DFT results

rutile-type BeF2 (P42/mnm) by r²SCAN -> calculated bandgap energy 10.09 eV
2H-SiC (P63mc), shear strain of +0.75% between the [1-100] and [0001] directions by HSE06@PBE -> calculated bandgap energy 3.19 eV [experimental value: unstrained SiC (2H, P63mc): band gap = 3.3 eV (indirect)]
SnGeSi12 (R3m), +1.5% equibiaxial strain in (0001) by r²SCAN -> calculated bandgap energy 0.19 eV
ordered K0.5Li0.5TaO3 (R3) by GGA-PBE -> calculated bandgap energy 2.75 eV
SiO2 (P6222), +2% biaxial strain in the (0001) plane, other dimensions held by HSE06@PBE -> calculated bandgap energy 7.17 eV [experimental value: unstrained SiO2 (phase not stated): band gap = 9.0 eV (indirect)]
ordered Cd0.5Zn0.5S (P3m1), +2% equibiaxial strain in (0001) by WC -> calculated bandgap energy 1.30 eV
Ta2O5 (Cmmm), at 7.5 GPa by GGA-PBEsol -> calculated bandgap energy 2.16 eV [experimental value: Ta2O5 (phase not stated) at ambient pressure: band gap = 4.0 eV (approximate)]
AgSnF6 (P-1), +3% equibiaxial strain in (001) by DFT-LDA -> calculated bandgap energy 0.00 eV